Crystal & Space group & Functional & Mean nearest-neighbour (NN) distance of titanium for a coordination number of 7 [Å] \\
\hline
monoclinic ordered Hf0.5Ti0.5O2 & P2_1/m & DFT-PBEsol & 2.053 \\